Calculated properties

HSE06 at r2SCAN's lattice predicts that substitutional carbon on the oxygen site (C_O) in sapphire (Al2O3) (charge -1, C2 symmetry, local vibrational mode: the 2nd highest of 2) (remark: its lab check passed, but had no case like this; may lie within the host's longitudinal optical band) has a harmonic vibrational wavenumber of 885 cm^-1.

r²SCAN predicts that a boron–vacancy defect pair (B_Si–V_Si) in zinc-blende Si0.5Ge0.5 (an ordered alloy, charge -1, Cs symmetry, local vibrational mode: the 3rd highest of 3, mainly a stretch of Ge-B) (remark: a nearby empty level may soften the modes too much; another spin is lower in r2SCAN) has a harmonic vibrational wavenumber of 483 cm^-1, a harmonic frequency calculated in the 64-atom host supercell with one k-point of 500 cm^-1 and an ω_harm (defect B: ¹¹B → ¹⁰B) of 504 cm^-1.

r2SCAN+rVV10 gives a gain peak (mostly the symmetric N-C stretch of CH3 bonded to N) in the infrared difference spectrum (after less before, reacting groups only, field normal to the surface, 20 cm-1 line width) of the step SiMe3(NMe2) → SiMe3* + NMe2* on clean p(2×2)-reconstructed Si(100) surface with asymmetric dimers (1.2 nm² cell) (remark: the product may have lower forms) an ω_harm of 999 cm^-1.

RPBE at r2SCAN's lattice predicts that Hf on Ga's site next to N on O's site in β-Ga2O3 in C2/m (charge 0, at a 4-fold site of O and a 6-fold site of Ga, C1 symmetry, local vibrational mode: the only one, mainly a stretch of Ga-N) (remark: its lab check passed, but had no case like this; may lie within the host's longitudinal optical band) has a harmonic vibrational wavenumber of 830 cm^-1.

HSE06 at r2SCAN's lattice predicts that an aluminum–carbon defect pair (Al_Si–C_O) in α-quartz SiO2 (charge +1, C1 symmetry, local vibrational mode: the only one, mainly a stretch of O-C) (remark: its lab check passed, but had no case like this) has a harmonic vibrational wavenumber of 1520 cm^-1.

ωB97X-D3(BJ) gives gaseous PdOBr (name: bromooxopalladium) a harmonic wavenumber of normal mode 1 of 4 in order of increasing frequency of 97 cm^-1, a harmonic wavenumber of normal mode 2 of 4 in order of increasing frequency of 97 cm^-1, a harmonic wavenumber of normal mode 3 of 4 in order of increasing frequency of 276 cm^-1 and a harmonic wavenumber of normal mode 4 of 4 in order of increasing frequency of 737 cm^-1.

r2SCAN+rVV10 predicts that the band of the skeletal bend at C bonded to C and two O (mixed with the skeletal bend at Hf bonded to seven O; symmetric C-F stretch of CF bonded to C and two F; the higher in wavenumber of 2 such; one mode per cell) at the reacting site after the step OH* + CF3COOH → O2CCF3* + H2O on hydroxylated monoclinic HfO2(-111), with 2.3 terminal OH and 2.3 bridging OH per nm² (1.3 nm² cell) (remark: such values missed their lab check in r2SCAN+rVV10; the product may have lower forms) has an ω_harm of 851 cm^-1 and a harmonic wavenumber ν̃ of the deuterated analogue (D instead of H) of 851 cm^-1.

RPBE at r2SCAN's lattice predicts that interstitial N next to interstitial N in 4H-SiC in P63mc (4H polytype, charge -2, Cs symmetry, local vibrational mode: the highest of 6 found about its light atoms) (remark: further local modes may be missing) has a harmonic vibrational wavenumber of 1223 cm^-1.

RPBE at r2SCAN's lattice predicts that a phosphorus–hydrogen defect pair (P_Si–H_i) in beta-Si3N4 (charge -2, C1 symmetry, local vibrational mode: the highest of 2, mainly a stretch of N-H) has a harmonic vibrational wavenumber of 3224 cm^-1.

RPBE at r2SCAN's lattice predicts that P on Zn's site in wurtzite ZnO in P63mc (charge +3, C3v symmetry, local vibrational mode: the 3rd highest of 3 found about its light atoms, mostly of atoms other than the defect's P) (remark: its lab check passed, but had no case like this; further local modes may be missing) has a harmonic vibrational wavenumber of 843 cm^-1.

rev-vdW-DF2 predicts that the band of the Ge-H stretch of GeH bonded to four Ge (one mode per cell) at the reacting site after the step GeH3* → GeH* + H2(g) (at two bonded surface atoms (Ge-GeH3 and Ge-H)) on (110)-oriented germanium with hydrogen surface termination outside the reaction site (1.4 nm² cell) (remark: the product may have lower forms) has an ω_harm of 1938 cm^-1.

ωB97X-D3(BJ) predicts that gaseous RhF(OH) (name: fluoro(hydroxo)rhodium) has a harmonic wavenumber of normal mode 1 of 6 in order of increasing frequency of 142 cm^-1, a harmonic wavenumber of normal mode 2 of 6 in order of increasing frequency of 166 cm^-1, a harmonic wavenumber of normal mode 3 of 6 in order of increasing frequency of 520 cm^-1, a harmonic wavenumber of normal mode 4 of 6 in order of increasing frequency of 620 cm^-1, a harmonic wavenumber of normal mode 5 of 6 in order of increasing frequency of 705 cm^-1 and a harmonic wavenumber of normal mode 6 of 6 in order of increasing frequency of 3914 cm^-1.